Computed values

r²SCAN gives rhombohedral CsF6Tc in #166 (under biaxial strain of +3% in the (0001) plane, other dimensions fixed) an average nearest-neighbor distance of 2.054 Å, a minimum distance from F to its nearest neighbors of 1.879 Å and a d_max from F to its first coordination shell of 1.879 Å.
r²SCAN predicts that ε-Ag3Sn in Pmmn (+3% shear strain between [010] and [001]) has an average nearest-neighbor distance of 2.927 Å, a minimum distance from Ag to its nearest neighbors of 2.916 Å and a d_max from Ag to its first coordination shell of 3.091 Å.
HSE06 gives trigonal LaO6PtSb in #149 (under biaxial strain of -2.4% in the (10-10) plane, other dimensions fixed) an average nearest-neighbor distance of 2.021 Å, a minimum distance from Pt to its nearest neighbors of 1.986 Å and a d_max from Pt to its first coordination shell of 1.992 Å.
GGA-PBEsol gives HfMnCoPt in Pmmm (+1% biaxial strain in the (001) plane, other dimensions held) an average nearest-neighbor distance of 2.689 Å, a minimum distance from Mn to its nearest neighbors of 2.689 Å and a d_max from Mn to its first coordination shell of 2.812 Å.
r²SCAN gives orthorhombic AlGaN3Y in #44 (constrained to the YScGaN3 lattice) an average nearest-neighbor distance of 2.133 Å and an average nearest-neighbor distance at the 6-coordinate Al site of 2.201 Å.
r²SCAN gives monoclinic GeN8Si4Sn in #6 (+1% strain along [100], no Poisson relaxation) an average nearest-neighbor distance of 1.763 Å, a minimum distance from Sn to its nearest neighbors of 1.942 Å and a d_max from Sn to its first coordination shell of 2.022 Å.
HSE06 gives rhombohedral Al7P4Sb3 in #146 (under biaxial strain of -3% in the (11-20) plane, other dimensions fixed) an average nearest-neighbor distance of 2.387 Å, a minimum distance from Sb to its nearest neighbors of 2.573 Å and a d_max from Sb to its first coordination shell of 2.613 Å.
HSE06 gives monoclinic Al2In3PSb4 in #8 (applied [010]–[001] shear of +1.5%) an average nearest-neighbor distance of 2.615 Å, a minimum distance from P to its nearest neighbors of 2.391 Å and a d_max from P to its first coordination shell of 2.595 Å.
r²SCAN predicts that trigonal Ge2SiSn3 in #156 (under biaxial strain of +1.5% in the (0001) plane, other dimensions fixed) has an average nearest-neighbor distance of 2.619 Å, a minimum distance from Ge to its nearest neighbors of 2.414 Å and a d_max from Ge to its first coordination shell of 2.681 Å.
r²SCAN gives tetragonal AlCu6Ge in #123 (constrained to the Cu6InGe lattice) an average nearest-neighbor distance of 2.639 Å and an average nearest-neighbor distance at the 12-coordinate Al site of 2.640 Å.
r²SCAN predicts that trigonal MgMo2N4Zn in #164 (-3.6% strain along [0001], no Poisson relaxation) has an average nearest-neighbor distance of 2.115 Å, a minimum distance from Mo to its nearest neighbors of 2.103 Å and a d_max from Mo to its first coordination shell of 2.113 Å.
GGA-PBEsol predicts that fergusonite GdNbO4 (under biaxial strain of +3% in the (001) plane, other dimensions fixed) has an average nearest-neighbor distance of 1.966 Å, a minimum distance from O to its nearest neighbors of 1.860 Å and a d_max from O to its first coordination shell of 1.915 Å.
r²SCAN predicts that tetragonal Ge2NiPd2Ti in #115 (constrained to the ZrPd2NiGe2 lattice) has an average nearest-neighbor distance of 2.702 Å and an average nearest-neighbor distance at the 12-coordinate Ti site of 2.744 Å.
r²SCAN gives orthorhombic O3U in #19 (applied [100]–[010] shear of +5.4%) (remark: doubtful: two programs disagree under PBEsol) an average nearest-neighbor distance of 1.931 Å, a minimum distance from U to its nearest neighbors of 1.833 Å and a d_max from U to its first coordination shell of 1.872 Å.
HSE06 predicts that monoclinic Cd2PbSSe2 in #8 (constrained to the HgCd2SSe2 lattice) has an average nearest-neighbor distance of 2.561 Å and an average nearest-neighbor distance at the 4-coordinate Pb site of 2.840 Å.
HSE06 gives CsPbBr3 in P4/mbm (+2.4% biaxial strain in the (001) plane, other dimensions held) an average nearest-neighbor distance of 3.199 Å, a minimum distance from Br to its nearest neighbors of 3.017 Å and a d_max from Br to its first coordination shell of 3.054 Å.
r²SCAN gives IrRu7 in Fm-3m (+0.75% shear strain between [110] and [001]) an average nearest-neighbor distance of 2.678 Å, a minimum distance from Ir to its nearest neighbors of 2.678 Å and a d_max from Ir to its first coordination shell of 2.692 Å.
GGA-PBEsol predicts that MoCu3 in Pmmn (on the lattice of MoNi3) has an average nearest-neighbor distance of 2.439 Å and an average nearest-neighbor distance at the 12-coordinate Cu site of 2.526 Å.
r²SCAN predicts that trigonal B2Nb3Sn2Ti in #156 (constrained to the Nb3TiC2Sn2 lattice) has an average nearest-neighbor distance of 2.394 Å and an average nearest-neighbor distance at the 6-coordinate B site of 2.228 Å.
r²SCAN predicts that a 2D slab of HfS6Sn2 (constrained to the Sn2PtS6 lattice) has an average nearest-neighbor distance of 2.551 Å, a thickness d from the bottommost to the topmost atom of 2.974 Å and an average nearest-neighbor distance at the 6-coordinate Hf site of 2.551 Å.
GGA-PBEsol predicts that MoCoCu2 in P4/mmm (on the lattice of MoCoNi2) has an average nearest-neighbor distance of 2.482 Å and an average nearest-neighbor distance at the 12-coordinate Cu site of 2.529 Å.
r²SCAN gives monoclinic S8SnTi2Zr in #12 (applied [010]–[001] shear of +4.5%) an average nearest-neighbor distance of 2.461 Å, a minimum distance from S to its nearest neighbors of 2.435 Å and a d_max from S to its first coordination shell of 2.592 Å.
r²SCAN gives monoclinic CdI4Ti2 in #12 (under biaxial strain of +1.6% in the (001) plane, other dimensions fixed) an average nearest-neighbor distance of 2.942 Å, a minimum distance from Cd to its nearest neighbors of 3.794 Å and a d_max from Cd to its first coordination shell of 4.164 Å.
GGA-PBEsol gives rhombohedral CrF6K in #148 (↑↑↓ spin order) an average nearest-neighbor distance of 1.905 Å.
r²SCAN gives Ti5PbSi2 in I4/mcm (on the lattice of Ti5GeSi2) an average nearest-neighbor distance of 2.559 Å and an average nearest-neighbor distance at the 10-coordinate Pb site of 2.778 Å.
r²SCAN predicts that FeZnPb2O6 in R3 (+3% uniaxial strain along [0001], other dimensions held) has an average nearest-neighbor distance of 2.070 Å, a minimum distance from O to its nearest neighbors of 2.007 Å and a d_max from O to its first coordination shell of 2.487 Å.
r²SCAN gives cubic Mn7Pb in #225 (constrained to the Mn7Ge lattice) an average nearest-neighbor distance of 2.779 Å and an average nearest-neighbor distance at the 12-coordinate Pb site of 2.779 Å.
r²SCAN predicts that hexagonal AuNiSn in #189 (under biaxial strain of +1.6% in the (11-20) plane, other dimensions fixed) has an average nearest-neighbor distance of 2.678 Å, a minimum distance from Sn to its nearest neighbors of 2.617 Å and a d_max from Sn to its first coordination shell of 3.254 Å.
r²SCAN predicts that orthorhombic S3SeSn2 in #26 (constrained to the Pb2SeS3 lattice) has an average nearest-neighbor distance of 2.399 Å and an average nearest-neighbor distance at the 8-coordinate Sn site of 3.132 Å.
r²SCAN predicts that orthorhombic C2TaW in #44 (constrained to the TaWN2 lattice) has an average nearest-neighbor distance of 2.183 Å and an average nearest-neighbor distance at the 6-coordinate C site of 2.206 Å.
GGA-PBEsol gives rhombohedral Cd3Pb4S3Se4 in #160 (constrained to the Mg3Pb4S3Se4 lattice) an average nearest-neighbor distance of 2.832 Å and an average nearest-neighbor distance at the 6-coordinate Cd site of 2.752 Å.
r²SCAN predicts that orthorhombic RuSiTa in #62 (constrained to the TaCoSi lattice) has an average nearest-neighbor distance of 2.391 Å and an average nearest-neighbor distance at the 12-coordinate Ru site of 2.635 Å.